Simulation summary

(101)-oriented alpha-cristobalite SiO2 with 4.9 Q3 Si-OH surface sites per nm², band of the bend of OH bonded to Si (mixed with the Si-O stretch of OH bonded to Si; motion of the slab's own bonds; the lower in wavenumber of 2 such; one mode per cell) at the reacting site before the step O-MoCl4* + H2O → O-MoCl3(OH)* + HCl (earlier: MoCl5 binds at O-H and loses Cl as HCl), supercell cross-section 1.6 nm² | r2SCAN+rVV10 | weight of the assigned motion in the band 41 %